DFT results

Formula, Symmetry, Method, Largest principal refractive index in the long-wavelength limit, Oscillator energy in the single-oscillator model of refractive index dispersion [eV]
CdBe2Te3, P42/mnm, "r²SCAN+rVV10 with the gap of HSE06, with independent particles", 2.61, 5.4
Be2Ga6Sn3B2O20, P-1, "r²SCAN with the gap of HSE06, with independent particles", 1.86, 11.2
In4AsP3, Amm2, "r²SCAN+rVV10 with the gap of HSE06, with independent particles", 3.11, 3.6
Sr3Ga2O6, I4/mmm, "r²SCAN with the gap of HSE06, with independent particles", 1.90, 8.9
vaterite lutetium orthoborate, C2/c, "r²SCAN with the gap of HSE06, with independent particles", 1.82, 13.2
Ga3AlSb4, P-43m, "r²SCAN+rVV10 with the gap of HSE06, with independent particles", 3.55, 3.2
LuScAl2O6, Ibca, "r²SCAN with the gap of HSE06, with independent particles", 1.85, 11.7
Ca2BN2Cl, R-3m, "r²SCAN with the gap of HSE06, with independent particles", 1.94, 8.4